reactant-side complex (gas-phase ligand exchange, MoO₂(C₂H₅)Cl + Zn(C₂H₅)₂ → MoO₂(C₂H₅)₂ + Zn(C₂H₅)Cl), spin singlet
functional: ωB97M-V//ωB97X-D3(BJ)
remark: not checked against measurements
enthalpy at 298 K with respect to the infinitely separated reactants: -24.2 kJ/mol

exit-channel complex of the protolysis HfCl₃F(g) + HCl(g) → HfCl₄(g) + HF(g), spin singlet
functional: r2SCAN-D4//ωB97X-D3(BJ)
remark: not checked against measurements
enthalpy at 298 K with respect to the infinitely separated reactants: -3.6 kJ/mol

intermediate of the gas-phase ligand exchange Ru(EtCp)(dmpd) + AlCl3 → Ru(EtCp)Cl + Al(dmpd)Cl2, singlet, with both the old and the new bonds; dmpd: 2,4-dimethylpentadienyl
functional: r2SCAN-D4//ωB97X-D3(BJ)
remark: not checked against measurements
enthalpy at 298 K with respect to the infinitely separated reactants: -62.8 kJ/mol

reactant complex of the gas-phase abstraction Sc(Me-amd)3 + CH3 → Sc(CH3NC(CH2)NCH3)(Me-amd)2 + CH4, doublet; Me-amd: N,N'-dimethylacetamidinate
functional: r2SCAN-D4//ωB97X-D3(BJ)
remark: not checked against measurements
enthalpy at 298 K with respect to the infinitely separated reactants: -8.1 kJ/mol

prereaction adduct in the vapor-phase silylation NiCl₂ + SiHCl₃ → Ni(SiCl₃)Cl + HCl, spin triplet
functional: r2SCAN-D4//ωB97X-D3(BJ)
remark: not checked against measurements
enthalpy at 298 K with respect to the infinitely separated reactants: -30.2 kJ/mol

reactant-side complex in the gas-phase protolytic ligand exchange PtF₆ + HN(CH₃)₂ → Pt(N(CH₃)₂)F₅ + HF, spin triplet
functional: r2SCAN-D4//ωB97X-D3(BJ)
remark: not checked against measurements; strong spin-orbit coupling is left out
enthalpy at 298 K with respect to the infinitely separated reactants: -227.8 kJ/mol